Calculated properties

Sc3RuGe3 (C2/m); r²SCAN; resistivity × MFP, worst axis: 37.8 ×10⁻¹⁶ Ω m²
Mg7Zn3 (P63mc); r²SCAN; resistivity × MFP, worst axis: 19.1 ×10⁻¹⁶ Ω m²
ZrTaC (C2/m); r²SCAN; resistivity × MFP, worst axis: 20.5 ×10⁻¹⁶ Ω m²
MgZr5P6 (C2/m); r²SCAN; resistivity × MFP, worst axis: 23.4 ×10⁻¹⁶ Ω m²
TaZnGa2 (I-4m2); r²SCAN; resistivity × MFP, worst axis: 16.0 ×10⁻¹⁶ Ω m²
BaLaGe2 (Cmcm); r²SCAN; resistivity × MFP, worst axis: 86.8 ×10⁻¹⁶ Ω m²
CaNbPd6 (P4/mmm); r²SCAN; resistivity × MFP, worst axis: 51.9 ×10⁻¹⁶ Ω m²
Y3PdZn3Si2 (P-62m); r²SCAN; resistivity × MFP, worst axis: 29.6 ×10⁻¹⁶ Ω m²